Calculated properties

r²SCAN gives MoNb₂W₂ in I4/mmm an electronic DOS in a window of about ±0.4 eV centered on the Fermi energy of 0.510 states/eV per atom.

r²SCAN predicts that the point defect Ta_Ti (site 2 of 2) in C₄Ti₃W in R3̄m (1/12 substitution) has an electronic DOS in a window of about ±0.4 eV centered on the Fermi energy of 0.280 states/eV per atom.

DFT-LDA gives Hf substituting for Ti (14-fold site) in Ti5Ga4 in P63/mcm (10% Hf) an electronic DOS in a window of about ±0.4 eV centered on the Fermi energy of 1.036 states/eV per atom.

GGA-PBE gives the point defect O_C (next to 2 Nb and 4 Ta) in CNNbTa in Pm (O doping level: 25%) an electronic DOS in a window of about ±0.4 eV centered on the Fermi energy of 0.344 states/eV per atom.

PBE+D3(BJ) predicts that a neutral H interstitial in Al in Fm-3m (27-atom cell) (remark: doubtful) has an electronic DOS in a window of about ±0.4 eV centered on the Fermi energy of 0.420 states/eV per atom.

GGA-PBE gives FeB-type titanium monosilicide (remark: doubtful: the average over energy may be far from the value at the Fermi level itself, and can even change the other way) an electronic DOS in a window of about ±0.4 eV centered on the Fermi energy of 0.422 states/eV per atom.

GGA-PBEsol gives Au₂In₃Sb in R3m ((0001) biaxial strain ε∥ = +2%, ordered-cell indexing) (remark: doubtful) an electronic DOS in a window of about ±0.4 eV centered on the Fermi energy of 0.335 states/eV per atom.

LAK predicts that Co₂IrRuSi₈ in Cmmm has an electronic DOS in a window of about ±0.4 eV centered on the Fermi energy of 0.323 states/eV per atom.

DFT-LDA predicts that a neutral Si vacancy in AlNbCSi in R3m (28-atom cell) has an electronic DOS in a window of about ±0.4 eV centered on the Fermi energy of 0.336 states/eV per atom.

PBE+D3(BJ) predicts that the neutral point defect Hᵢ in I₆TiV in P3̄1m (supercell of 24 atoms) has an electronic DOS in a window of about ±0.4 eV centered on the Fermi energy of 0.624 states/eV per atom, a spin polarisation of the electronic states near the Fermi level of 46.45 %, a net magnetic moment of the simulation cell (spin only) of 6.853 μB and a maximum site-projected spin moment of 2.124 μB.

GGA-PBE gives NiAl2 in P-3m1 an electronic DOS in a window of about ±0.4 eV centered on the Fermi energy of 0.435 states/eV per atom.

r²SCAN predicts that a sheet of copper(II) bromide (CuBr₂) has an electronic DOS in a window of about ±0.4 eV centered on the Fermi energy of 0.207 states/eV per atom, a spin polarisation of the electronic states near the Fermi level of -12.02 % and a maximum site-projected spin moment of 0.497 μB.

AM05 predicts that CGe₃Si₆ in Cm has an electronic DOS in a window of about ±0.4 eV centered on the Fermi energy of 0.051 states/eV per atom.

rev-vdW-DF2 predicts that SeTe₃WZr in P3m1 has an electronic DOS in a window of about ±0.4 eV centered on the Fermi energy of 0.437 states/eV per atom.

DFT-LDA predicts that the point defect Cu_Au in AuCoSi₂ in Pmn2₁ (Cu doping level: 25%) (remark: doubtful: the average over energy may be far from the value at the Fermi level itself, and can even change the other way) has an electronic DOS in a window of about ±0.4 eV centered on the Fermi energy of 0.326 states/eV per atom.

GGA-PBEsol predicts that the point defect B_C (site 3 of 6) in C₆NbSi₅ in P3m1 (B doping level: 4.17%) has an electronic DOS in a window of about ±0.4 eV centered on the Fermi energy of 0.169 states/eV per atom.